Computed values

At the r2SCAN+rVV10 level, the reaction P-O + H2O → P-OH + H-O of one molecule with one P-O bond in Si28B6P4O75 glass (a borophosphosilicate with Si, B and P in the atomic proportions 14:3:2) (one reaction site chosen for a low transition state: 1.57 Å bond, attacked P 4-fold coordinated by O, leaving O linked to 1 P and 1 Si at 128° from the bond) (remark: this method missed its lab check on reaction energies; the glass is a bond-switching model) shows a reaction energy relative to the gas-phase molecule and the pristine glass (negative = exothermic) of -0.31 eV.

At the optB88-vdW//r2SCAN+rVV10 level, the reaction Ru(chd)(CO)2* + H2 → RuH(CO)2(chd·H)* (and then RuC8H10O2 leaves to the gas) on amorphous Si3N4 with 4.3 NH2 and 4.3 NH per nm², carrying the product of Ru(chd)(CO)3 → Ru(chd)(CO)2* + CO (cell footprint 1.16 nm²) (remark: not checked against measurements; its edge-sharing tetrahedra may be unusually reactive; one patch of a glass that a learned potential made; the slab has a lower form) shows an ETS − EIS, with the adsorbed state as initial state (IS) of 0.87 eV, a transition-state energy relative to the separated reactants of 0.65 eV, an energy of the adsorbed products relative to the separated reactants of 0.04 eV, a reaction energy from the separated reactants to the separated products of 0.88 eV and a ΔE_des (gaseous product) of 0.85 eV.

At the PBEsol ΔSCF on r2SCAN+rVV10 geometries level, a surface Zn atom (bonded to 3 O, and to N of the adsorbate; 1.5 Å below the adsorbate-free surface's top heavy atom) beside intact adsorbed HfCp(NMe2)3 on bare amorphous InGaZnO4 (coverage 0.86 per nm²) (remark: its lab check passed, but had no case like this; one small patch, and a learned potential made the glass) shows a Zn 2p3/2 relative binding energy (substrate line set to zero) of 0.00 eV.

At the r2SCAN + transition-state theory with r2SCAN vibrations level, Al3Ni (Pnma) (Al-rich by 0.2 at.%) (remark: this method missed its lab check on diffusion in compounds; leaves out a mechanism that could be faster; a lower path may exist) shows an Arrhenius activation energy of the c-axis mass-transport diffusion coefficient of Ni (not the tracer coefficient) at 300 °C of 2.70 eV, a lg D of Ni parallel to c at 100 °C, mass-transport diffusivity rather than tracer diffusivity, D in cm² s⁻¹ of -38.7, a lg D of Ni parallel to c at 300 °C, mass-transport diffusivity rather than tracer diffusivity, D in cm² s⁻¹ of -26.0, a lg D of Ni parallel to c at 400 °C, mass-transport diffusivity rather than tracer diffusivity, D in cm² s⁻¹ of -22.5, a D0 of Ni for net transport (not tracer), ∥ c of 0.005 cm²/s and an activation volume ΔV* of the net-transport diffusion coefficient of Ni along c (not the tracer coefficient) of 0.51 atomic volumes.

According to r2SCAN+rVV10, a short-circuited Ru(0001)/wurtzite AlN(0001)/Ru(0001) capacitor (8 cation planes thick, hcp Ru strained to fit the film, abrupt single-domain model, planes counted from the interface that the polarization points away from) (remark: not checked against measurements) has an out-of-plane polar cation–anion displacement in cation layer 7 of 0.59 Å and an out-of-plane polar cation–anion displacement in cation layer 8 of 0.63 Å.

At the ωB97M-V//r2SCAN+rVV10 level, the reaction O-H* + HfCp(NMe2)3 → O-Hf(C5H5)(NMe2)2* + HNMe2 (HfCp(NMe2)3 = (cyclopentadienyl)tris(dimethylamido)hafnium) at a full inhibitor layer of aniline (bound by aniline + OH* → C6H6N* + H2O; 4.2 per nm²), less one molecule per cell, on a-HfO2 (6.7 OH/nm²) (cell footprint 1.19 nm²) (remark: not checked against measurements; a surface atom is drawn up, over an unknown barrier; one patch of a glass that a learned potential made) shows an energy of the adsorbed products relative to the separated reactants of -0.04 eV and a reaction energy from the separated reactants to the separated products of 0.17 eV.

According to ωB97X-D3(BJ), gaseous Co(CO)3⁻ (singlet, anion of: tricarbonylcobalt) has a distance between the central Co atom and a coordinating C atom of 1.740 Å and an angle between two Co–C bonds of 117 degrees.

At the r²SCAN level, an interstitial N2 molecule in 3:1:2 amorphous In-Ga-Zn oxide (ratio In:Ga:Zn) (next to a void, where at charge 0 it settles as molecular N2, one N forming a 2.27 Å bond to Zn and the other lacking metal bonds, Fermi level at the bottom of the conduction band, N2 gas as the reference state) (remark: a learned potential made the glass; not checked against measurements; without dispersion; one site in one model) shows a formation energy in charge state 0 of 0.99 eV.

At the transition-state theory on r2SCAN+rVV10 level, the reaction Si-O + H2O → Si-OH + H-O of one molecule with one Si-O bond in Y2Si2O7 in the amorphous state (for a representative 1.64 Å bond between the Si under attack (bound to 4 O) and the leaving-group O (bound to 1 Si and 2 Y, at 97° and 124° to the bond)) (remark: not checked against measurements; a learned potential made the glass; other bonds change too; may be several orders of magnitude too high; the search is unsure in glasses with a metal; the highest of 2 saddles; includes the molecule's move from another atom, where it may react more easily; a higher saddle may lie on the way; no tunnelling or back reaction) shows a log10 rate coefficient (s⁻¹, molecule already at the bond, 25 °C) of -11.0.

According to optB88-vdW//rev-vdW-DF2, H loss from C6H6* to give H* and cyclic CCHCHCHCHCH* on Mo(321) (remark: not checked against measurements) has a reaction energy at infinite separation of the adsorbed species of -0.13 eV.

According to harmonic transition-state theory on r2SCAN+rVV10//rev-vdW-DF2, the conversion of adsorbed MoCl5 and adsorbed SiCl3 into adsorbed MoCl4 and adsorbed SiCl4 on Si-terminated tetragonal MoSi2(112) (remark: the same calculation in rev-vdW-DF2 missed its lab check on barriers; a lower path, on which other bonds change too, may exist; further bonds break past the saddle) has a log10 of the forward rate coefficient in s⁻¹ per surface site at 200 °C, for unit coverages of the reactants of -4.9, a log10 of the forward rate coefficient in s⁻¹ per surface site at 300 °C, for unit coverages of the reactants of -1.8, a log10 of the forward rate coefficient in s⁻¹ per surface site at 400 °C, for unit coverages of the reactants of 0.3 and a log₁₀(k_−1/s⁻¹), reverse step, per site with θ = 1 for each reacting adsorbate, T = 300 °C of 5.1.

According to ωB97X-D3(BJ), gaseous InCl(NH2)2⁻ (doublet, anion of: diamidochloroindium) has a min. Hirshfeld spin pop., single NH2 ligand of 0.10 and a highest amido-group spin population (Hirshfeld) of 0.13.

At the rev-vdW-DF2//r2SCAN+rVV10 level, the reaction [C4H12NSi]* + Mo(C6H6)2 → [C4H12NSi]Mo(C6H6)* + C6H6 at a full inhibitor layer of bis(dimethylamino)dimethylsilane (bound by SiMe2(NMe2)2 + H* → SiC4H12N* + C2H7N; 2.1 per nm²), less one molecule per cell, on a-SiO2 (4.1 OH/nm²) (cell footprint 1.45 nm²) (remark: not checked against measurements; a structure isn't fully relaxed; from a constrained structure, not a true saddle; one patch of a glass that a learned potential made; the reference layer relaxed to a lower form; the slab has a lower form) shows a transition-state energy relative to the separated reactants of 1.99 eV.

According to BEEF-vdW on rescaled rev-vdW-DF2 geometries, Ru substituting for one Si atom in the top layer of the Co/Si-terminated CoSi2(110) surface (remark: the same calculation in rev-vdW-DF2 missed its lab check on pure metals; metastable, as a structure with a displaced host atom lies lower) has an E_f(Ru_Si) with respect to solid Ru and Si of 1.14 eV and an E_segr from a like site at 3.8 Å depth to this site (negative if exothermic) of 0.33 eV.

At the GGA-PBEsol level, V3B2 (P4/mbm) (remark: not checked against measurements) shows a (ħω_p,a)² of 13.8 eV² and a squared Drude plasma frequency (ħω_p)² along c of 23.1 eV².

According to r2SCAN+rVV10, the reaction Si-Si + HF → Si-F + H-Si of one molecule with one Si-Si bond in amorphous hydrogenated silicon with 10 at.% hydrogen content (simulated as H12Si108) (at one 2.49 Å bond picked for a low transition state, with the attacked Si bonded to 4 Si, and the leaving Si to 4 Si at angles of 82°, 111° and 132° to the bond, at the transition state) (remark: a learned potential made the glass; other bonds change too; the highest of 2 saddles) has a ν_imag (rest of the glass frozen) of 1006 cm-1, a r(Si_attacked···Si_leaving) of 2.73 Å, an internuclear distance r between the attacked silicon and the fluorine of the attacking molecule of 2.85 Å, a F(molecule)–H(transferred) distance of 1.35 Å and a distance between the leaving Si and the transferred H of 1.93 Å.

According to a collision-limit estimate on PBE0-D3(BJ), the gas-phase reaction ZrCpCl3 → ZrCpCl2 + Cl (remark: not checked against measurements) has a log10 of the upper-bound first-order rate constant (s⁻¹) in the high-pressure limit at 200 °C of -32.2, a log10 of the upper-bound first-order rate constant (s⁻¹) in the high-pressure limit at 300 °C of -23.5 and a log10 of the upper-bound first-order rate constant (s⁻¹) in the high-pressure limit at 400 °C of -17.4.

According to r²SCAN, an extra In atom in organosilicate glass (SiCOH) with one methyl group to each Si (mean over cells' lowest sites) (remark: not checked against measurements; the glass is a bond-switching model; inside a band) has a (+1/+2) double donor level above the valence band of -0.65 eV.

At the transition-state theory with Eckart tunneling on ωB97M-V//ωB97X-D3(BJ) level, the gas-phase reaction HfI4 + SiH(OSiH3)3 → Hf(Si(OSiH3)3)I3 + HI (second reactant: a molecular model of a hydride; surface modeled: silica) (remark: not checked against measurements; another of the model's groups binds in the highest saddle, which may lie too low) shows a log10 per-collision reaction probability (HPL, 100 °C) of -31.0, a log10 per-collision reaction probability (HPL, 200 °C) of -25.7, a log10 per-collision reaction probability (HPL, 300 °C) of -22.2 and a log10 per-collision reaction probability (HPL, 400 °C) of -19.7.

At the r2SCAN+rVV10 level, tricarbonyl(cycloheptatriene)molybdenum adsorbed on a full inhibitor layer of butylphosphonic acid (bound by BuPO3H2 → PC4H10O3* + ½ H2; 5.6 per nm²), less one molecule per cell, on bare TiN(100) (1.78 nm² cell) (remark: not checked against measurements; its electronic state is in doubt) shows a molecular E_ads, negative for exothermic adsorption of -0.57 eV.

At the RPBE//r2SCAN+rVV10 level, the reaction BuSH → SBu* + H* (by S-H scission; BuSH = butanethiol) on bare Cu(100) (1.01 nm² cell) (remark: r2SCAN+rVV10 missed its lab check on barriers) shows an ETS − EIS, with the adsorbed state as initial state (IS) of 0.48 eV and a transition-state energy relative to the separated reactants of 0.60 eV.

At the HSE level, a Pd_i center in Ge (Δμi = 0 for all elements, relative to the elemental phases) (remark: an unsure finite-size correction; a lower state may be missing; a hybrid suits this metal reservoir poorly; not checked against measurements) shows a formation energy with the Fermi level at midgap of 0.82 eV, a lowest-formation-energy charge state at midgap of 0.00 e and a formation energy at the VBM for charge state 0 of 0.82 eV.

At the r2SCAN (VASP) level, Zr_Si at the (4,4) quadruple Shockley stacking fault (4SSF) on (0001) in SiC (P63mc) (4H, Zhdanov notation read toward the Si face, charge state 0, relative to the same defect on the bulk cubic site) (remark: not checked against measurements) shows a site energy at 0.9 Å from the fault center toward the anion face (hexagonal stacking) of 0.246 eV, an E_site at d = 1.6 Å from the fault center (cation-face side, cubic layer) of 0.011 eV, a segregation energy E_seg (negative if favorable) in locally cubic stacking, 3.5 Å from the fault center on the anion-face side of 0.216 eV, an E_site at d = 4.1 Å from the fault center (cation-face side, cubic layer) of 0.232 eV and an E_seg (hexagonal stacking, 14.2 Å from the fault midplane toward the cation face) of 0.252 eV.

According to ωB97M-V/SMD//B3LYP-D4, HF2⁻ attack on an Al(OH)2(H2O)-NHAl(OH)2(H2O) cluster representing AlN with Al–N bond rupture in aqueous medium (with 3 extra explicit water molecules and 1 M etchant, route where the new group first attaches to the metal) (remark: this method missed its lab check; includes the metal's uptake of water; the metal may hold too few waters; forms with a further bridge, which can be much lower, were left out) has a relative electronic energy of the product complex (separated reactants set to zero) of -191.1 kJ mol⁻¹.

According to scalar-relativistic CCSD(T), a pair of neutral Mn and Br atoms in vacuum (lowest-lying state found, classical elastic scattering, repulsive part of the interaction, vs. relative kinetic energy) (remark: not checked against measurements; less sure, as one determinant describes the pair poorly) has a σMT(E = 100 eV) of 3.87 Å², a σMT(E = 300 eV) of 2.39 Å² and a σMT(E = 1000 eV) of 1.26 Å².

According to PBEsol (partly with r2SCAN force constants) + T-matrix and Boltzmann transport, Ta on Ga's site in α-Ga2O3 (R-3c) (charge +2, no free-carrier scattering, 1e20 defects/cm³) (remark: the same calculation in r2SCAN missed its lab check on dopants that give free carriers) has an average phonon-defect scattering rate at 1.5 THz due to the mass difference only of 1.1 ns⁻¹, an average phonon-defect scattering rate at 2 THz due to the mass difference only of 5.4 ns⁻¹, an average phonon-defect scattering rate at 3 THz due to the mass difference only of 110 ns⁻¹, an average phonon-defect scattering rate at 4 THz due to the mass difference only of 50 ns⁻¹, an average phonon-defect scattering rate at 6 THz due to the mass difference only of 43 ns⁻¹ and an average phonon-defect scattering rate at 8 THz due to the mass difference only of 34 ns⁻¹.

According to ωB97M-V/C-PCM//B3LYP-D4, the process HCl + Ti(OH)2(OOH)(NHTi(OH)3) → TiCl(OH)2(OOH) + Ti(OH)3(NH2) in the aqueous phase (non-ionized species at 1 mol·L⁻¹ in pure water, solvent not modeled explicitly) (remark: checked against only a few measurements) has a free energy of reaction ΔGr (T = 25 °C) of -76.9 kJ mol⁻¹.

At the HSE level, the Al_Ti-V_O complex in rutile TiO2 (P42/mnm) (charge 0, spin 1/2, about C1 symmetry, nucleus: O with 1 Al at 1.76 Å and 2 Ti at 1.84 to 2.01 Å, 2.01 Å from the atom with the most spin) shows an isotropic ¹⁷O hyperfine constant A_iso of 4.50 MHz, a uniaxial hyperfine constant b of the oxygen-17 nucleus (A∥ = a + 2b) of -1.31 MHz, a ¹⁷O quadrupole coupling constant of 1.45 MHz, a quadrupole asymmetry parameter of 0.42, a Voronoi spin population of the atom of 0.013 electrons and a l = 0 projected spin population in the atom's PAW sphere of -0.001 electrons.

At the r2SCAN ΔSCF level, an In atom (with a share of the trapped electrons; neighbours O at 2.15, 2.16, 2.16, 2.27 and 2.52 Å; nearest metal In at 3.09 Å; 1.73 Å from the defect) at an O vacancy (charge 0; the missing O was bonded to 3 In and 1 Zn; nearest metals In at 1.7 Å, In at 2.1 Å, Zn at 2.4 Å, In at 2.7 Å and Zn at 3.1 Å) in In-Ga-Zn oxide (amorphous, 4:2:3 metal atomic ratio) (remark: not checked against measurements; a learned potential made the glass; it may ionize in a larger cell) shows a core-electron binding energy shift ΔCEBE of In 3d from the In mean in the defect-free film of -0.64 eV.

At the r²SCAN level, interstitial Cr diffusion in HfZrO4 (Pc) (an ordered alloy, path: the lowest for long-range travel along one line, charge 0) (remark: a change of spin could lower the barrier; a rival form or path lies close; not checked against measurements) shows a pressure derivative of the migration barrier, dE_m/dP of 5.9 Å3.

At the TASK on r2SCAN geometries level, In2O3:Hf (Ia-3, [Hf] = 9.5×10²⁰ cm⁻³, 3.12% of In sites) (charge-neutral periodic doping, site bonded to 6 oxygen atoms, cell fixed to the undoped r2SCAN lattice, dopant site symmetry 2, no spin-orbit interaction) (remark: not checked against measurements; another form is close in energy, and other methods may prefer it) shows an rms electron–impurity matrix element times supercell volume at momentum transfer 0.62 Å⁻¹, 1.21 eV from the band edge of 37 eV Å³.

According to HSE, Sn adatom on free-standing monolayer SnO (remark: the defect holds the carrier little better than the perfect sheet does; such values missed their lab check) has a (+1/+2) double donor level above the valence band of 0.20 eV, a (+1/+2) double donor level below the conduction band of 3.79 eV and a position of the +2/+1 defect transition level relative to E_vac of -5.90 eV.